First-principles data

formula; theory; remark; result
single Al adatom at an Si-substituted A-type step of Al(111), with every second edge atom replaced by Si; r2SCAN+rVV10; "the adatom is metastable, as it's lower once it enters or rearranges the surface; the added element's arrangement is assumed"; "first-neighbour Si distance at the step foot 2.64 Å; absolute value of the Hirshfeld magnetic moment at the step's foot 0.00 μ_B"
individual Ag adatom on the (2×1) reconstruction of Si(100) with all dimer atoms singly Cl-terminated; r2SCAN+rVV10; may depend on the cell and k-mesh; "adatom–Si bond length (shortest) at the most stable site 2.84 Å; height above the topmost atom of the clean surface at the most stable adsorption site -1.14 Å; Bader charge q in the most favorable site 0.47 e; adatom local spin magnetic moment, magnitude, by Hirshfeld analysis at the energetically most favourable site 0.00 μ_B"
a single Cu adatom on W(110) with Si in a quarter of its top layer; r2SCAN+rVV10; the added element's arrangement is assumed; "adatom–Si bond length (shortest) at the most stable site 2.29 Å; height above the topmost atom of the clean surface at the most stable adsorption site 1.54 Å; Bader charge q in the most favorable site -0.29 e; adatom local spin magnetic moment, magnitude, by Hirshfeld analysis at the energetically most favourable site 0.00 μ_B"
F/NiSi(010) (single adatom, clean surface, Pnma setting with b shortest); r2SCAN+rVV10; "probably depends on the cell's size; the thin slab distorts; the surface is metastable, as it has a lower form"; "adatom–Si bond length (shortest) at the most stable site 1.61 Å; height above the topmost atom of the clean surface at the most stable adsorption site 1.57 Å; Bader charge q in the most favorable site -0.89 e; adatom local spin magnetic moment, magnitude, by Hirshfeld analysis at the energetically most favourable site 0.00 μ_B"